First-principles data

Formula	Symmetry	Theory	Result
F8 Hg2 Pd1 Tl1	P-1, no. 2	HSE06	magnitude of the largest Pd magnetic moment within atomic spheres 0.64 Bohr magnetons
Br2 F1 Se1 Tl5	Cmc2_1, no. 36	r2SCAN+rVV10	closest Tl–F contact distance 2.45 Å; closest Tl–Se contact distance 2.95 Å; closest Tl–Br contact distance 3.20 Å
Nb4Sn2CN	P-3m1	r2SCAN	imaginary dielectric function ε2 (interband only) at 0.5 eV 83; imaginary dielectric function ε2 (interband only) at 0.75 eV 41; imaginary dielectric function ε2 (interband only) at 1 eV 35; imaginary dielectric function ε2 (interband only) at 1.25 eV 29; imaginary dielectric function ε2 (interband only) at 1.5 eV 27; imaginary dielectric function ε2 (interband only) at 2 eV 16
Ca1 Pt3 Sc2	P4/mmm, no. 123	r2SCAN	Fermi-level DOS including spin-orbit effects 0.51 per eV per atom; atomisation energy per atom including spin-orbit effects 5.44 eV atom⁻¹